First-principles data

| Compound | System | Functional | Remark | Result |
|---|---|---|---|---|
| the reaction Zn(C2H5)2* → Zn(C2H5)* + C2H5* on Ru(0001) | - | harmonic transition-state theory on optB88-vdW//rev-vdW-DF2 | the same calculation in rev-vdW-DF2 missed its lab check on barriers; it probably has a faster way to split; no saddle was found on the path; a reactant or product has no intact minimum | log10 of the backward rate constant in s⁻¹ (300 °C, per site at unit coverages) 4.1 |
| reaction SiH3SiHSiH3* → SiH3SiH* + SiH3* on Mo/Si-terminated tetragonal MoSi2(110) | - | harmonic transition-state theory on r2SCAN+rVV10//rev-vdW-DF2 | the same calculation in rev-vdW-DF2 missed its lab check on barriers | log10 of the backward rate constant in s⁻¹ (300 °C, per site at unit coverages) 9.9 |
| the reaction CH3CH(CH3)NC(CH3)NC(CH3)CH3* → CH3CH(CH3)NC(CH3)NC(CH2)CH3* + H* on Cu(111) | - | harmonic transition-state theory on RPBE//rev-vdW-DF2 | - | log10 of the backward rate constant in s⁻¹ (300 °C, per site at unit coverages) 9.4; log10 of the reaction probability per collision from the gas (300 °C) -18.6 |
| the reaction CoH(PF3)4* → Co(PF3)4* + H* on Si-terminated CoSi2(111) | - | harmonic transition-state theory on RPBE//rev-vdW-DF2 | the surface itself rearranges | log10 of the backward rate constant in s⁻¹ (300 °C, per site at unit coverages) 9.3 |
| reaction AlCpI2* → AlCpI* + I* on Al/Co-terminated CoAl(110) | - | harmonic transition-state theory on rev-vdW-DF2 | this method missed its lab check on barriers; close to its periodic image, so may depend on the cell's size; the barrier may be far too high, as the path may not begin at the reactant's lowest pose; no saddle was found on the path | log10 of the backward rate constant in s⁻¹ (300 °C, per site at unit coverages) 9.0; log10 of the reaction probability per collision from the gas (300 °C) 0.0 |
| reaction TiCp2* → Ti(Cp)* + (Cp)* on Al-terminated Al3Ti(110) | - | harmonic transition-state theory on RPBE//rev-vdW-DF2 | - | log10 of the backward rate constant in s⁻¹ (300 °C, per site at unit coverages) 5.0 |
| the reaction CHC* → CH* + C* on Al/Sc-terminated Al3Sc(111) | - | harmonic transition-state theory on RPBE//rev-vdW-DF2 | an adsorbed atom has sunk below the surface | log10 of the backward rate constant in s⁻¹ (300 °C, per site at unit coverages) 1.1 |
| CH3Br* → CH3* + Br* on C49 TiSi2(021) (Si-terminated, a < c < b setting) | - | harmonic transition-state theory on RPBE//rev-vdW-DF2 | - | log10 of the backward rate constant in s⁻¹ (300 °C, per site at unit coverages) -8.4; log10 of the reaction probability per collision from the gas (300 °C) -9.4 |
| the reaction hfac* → CF3C(O)CC(CF3)O* + H* on Al-terminated θ-CuAl2(001) | hfac: hexafluoroacetylacetonate | harmonic transition-state theory on optB88-vdW//rev-vdW-DF2 | the same calculation in rev-vdW-DF2 missed its lab check on barriers; the saddle has no imaginary mode on a rigid slab; the surface itself rearranges; a much lower path may exist | log10 of the backward rate constant in s⁻¹ (300 °C, per site at unit coverages) 1.4 |
| MoO2I* → MoOI* + O* on Mo(110) | - | harmonic transition-state theory on optB88-vdW//rev-vdW-DF2 | the same calculation in rev-vdW-DF2 missed its lab check on barriers; the saddle has no imaginary mode on a rigid slab; an earlier saddle may be higher | log10 of the backward rate constant in s⁻¹ (300 °C, per site at unit coverages) 6.7 |
| the reaction SiH4* + Cl* → SiH3* + HCl* on Ni/Si-terminated NiSi(010) (axes b < a < c) | - | harmonic transition-state theory on r2SCAN+rVV10//rev-vdW-DF2 | the same calculation in rev-vdW-DF2 missed its lab check on barriers; a pose with a barely broken bond is lower | log10 of the backward rate constant in s⁻¹ (300 °C, per site at unit coverages) 10.2 |
| reaction RhO(Cp)* → Rh(Cp)* + O* on Rh(211) | - | harmonic transition-state theory on optB88-vdW//rev-vdW-DF2 | the same calculation in rev-vdW-DF2 missed its lab check on barriers; the barrier may be far too high, as the path may not begin at the reactant's lowest pose | log10 of the backward rate constant in s⁻¹ (300 °C, per site at unit coverages) 7.9 |
| RuCl4* + H* -> RuCl3* + HCl* step on the Al-terminated RuAl(100) slab | - | harmonic transition-state theory on optB88-vdW//rev-vdW-DF2 | the same calculation in rev-vdW-DF2 missed its lab check on barriers; a bond is so stretched that an adsorbate may be little more than its pieces; only an estimate, as no saddle converged | log10 of the backward rate constant in s⁻¹ (300 °C, per site at unit coverages) 3.4 |
| elementary step SiFI* + * → SiF* + I* on tetragonal WSi2(112) with Si termination | - | harmonic transition-state theory on optB88-vdW//rev-vdW-DF2 | the same calculation in rev-vdW-DF2 missed its lab check on barriers; the surface itself rearranges; the saddle is mainly another motion than the bond's breaking | log10 of the backward rate constant in s⁻¹ (300 °C, per site at unit coverages) 10.4 |
| the reaction AlH2Br* → AlH2* + Br* on Al-terminated γ-TiAl(110) | - | harmonic transition-state theory on r2SCAN+rVV10//rev-vdW-DF2 | the same calculation in rev-vdW-DF2 missed its lab check on barriers; the slab's lower magnetic state isn't used | log10 of the backward rate constant in s⁻¹ (300 °C, per site at unit coverages) 11.6; log10 of the reaction probability per collision from the gas (300 °C) 0.0 |
| Ti(NH)I3* → Ti(HI)NI2* on N/Ti-terminated TiN(100) | - | harmonic transition-state theory on RPBE//rev-vdW-DF2 | a bond is so stretched that an adsorbate may be little more than its pieces | log10 of the backward rate constant in s⁻¹ (300 °C) 9.8 |
| surface decomposition of SiI3N(CH3)2* to SiI2N(CH3)2* + I* on the Si termination of Mo3Si(110) | - | harmonic transition-state theory on RPBE//rev-vdW-DF2 | DFT didn't follow the whole path | log10 of the backward rate constant in s⁻¹ (300 °C, per site at unit coverages) -4.4; log10 of the reaction probability per collision from the gas (300 °C) -10.1 |
| surface decomposition of OSiO* to SiO* + O* on the Si termination of TaSi2(10-12) | - | harmonic transition-state theory on rev-vdW-DF2 | this method missed its lab check on barriers; the surface itself rearranges | log10 of the backward rate constant in s⁻¹ (300 °C, per site at unit coverages) 5.7 |
| reaction NiCp(NO)* → Ni(Cp)* + NO* on Si-terminated NiSi2(111) | - | harmonic transition-state theory on optB88-vdW//rev-vdW-DF2 | the same calculation in rev-vdW-DF2 missed its lab check on barriers; the surface itself rearranges | log10 of the backward rate constant in s⁻¹ (300 °C, per site at unit coverages) 5.3 |
| the reaction Mo(NH3)(PF3)* → Mo(PF3)* + NH3* on Mo/N-terminated β-Mo2N(001) | - | harmonic transition-state theory on rev-vdW-DF2 | this method missed its lab check on barriers; the program warned about an electronic state | log10 of the backward rate constant in s⁻¹ (300 °C, per site at unit coverages) 8.8 |
| Ta(NH2)Cl4* → TaCl4* + NH2* on TaN(10-11) (ε phase, N-term.) | - | harmonic transition-state theory on optB88-vdW//rev-vdW-DF2 | the same calculation in rev-vdW-DF2 missed its lab check on barriers | log10 of the backward rate constant in s⁻¹ (300 °C, per site at unit coverages) 1.0 |
| RhH(PF3)4* → Rh(PF3)4* + H* step on the Si-terminated RhSi(011) slab (MnP prototype, axes b < a < c) | - | harmonic transition-state theory on RPBE//rev-vdW-DF2 | - | log10 of the backward rate constant in s⁻¹ (300 °C, per site at unit coverages) 11.1; log10 of the reaction probability per collision from the gas (300 °C) -15.0 |
| surface reaction NH3* + F* ⟶ NH2* + HF* on the Al/Ir-terminated IrAl(110) slab | - | harmonic transition-state theory on RPBE//rev-vdW-DF2 | - | log10 of the backward rate constant in s⁻¹ (300 °C, per site at unit coverages) 9.4 |
| the reaction CH2C* → CHC* + H* on Si-terminated PtSi(011) (axes b < a < c) | - | harmonic transition-state theory on r2SCAN+rVV10//rev-vdW-DF2 | the same calculation in rev-vdW-DF2 missed its lab check on barriers | log10 of the backward rate constant in s⁻¹ (300 °C, per site at unit coverages) 3.0 |
| the reaction AlHCl* → AlH* + Cl* on Al/Rh-terminated RhAl(110) | - | harmonic transition-state theory on RPBE//rev-vdW-DF2 | - | log10 of the backward rate constant in s⁻¹ (300 °C, per site at unit coverages) 12.0 |
| RuO(OH)* ⟶ RuO2* + H* dissociation on the mixed Ru/Si-terminated (110) facet of RuSi (CsCl type) | - | harmonic transition-state theory on RPBE//rev-vdW-DF2 | the surface itself rearranges | log10 of the backward rate constant in s⁻¹ (300 °C, per site at unit coverages) 2.5 |
| surface reaction between Al(CH3)2* and WO2Cl2* giving Al(CH3)2Cl* and WO2Cl* on tungsten (110) | - | harmonic transition-state theory on optB88-vdW//rev-vdW-DF2 | the same calculation in rev-vdW-DF2 missed its lab check on barriers; only an estimate, as no saddle converged | log10 of the backward rate constant in s⁻¹ (300 °C, per site at unit coverages) 8.5 |
| the reaction Al(CH3CH(CH2)CH3)2(CH3)* → Al(CH3CH(CH2)CH3)2* + CH3* on Al-terminated Al3Ta(110) | - | harmonic transition-state theory on rev-vdW-DF2 | this method missed its lab check on barriers | log10 of the backward rate constant in s⁻¹ (300 °C, per site at unit coverages) 8.6; log10 of the reaction probability per collision from the gas (300 °C) 0.0 |
| surface reaction between Zn(C2H5)* and IrCl3* giving Zn(C2H5)Cl* and IrCl2* on iridium (111) | - | harmonic transition-state theory on optB88-vdW//rev-vdW-DF2 | the same calculation in rev-vdW-DF2 missed its lab check on barriers; a bond is so stretched that an adsorbate may be little more than its pieces | log10 of the backward rate constant in s⁻¹ (300 °C, per site at unit coverages) 5.2 |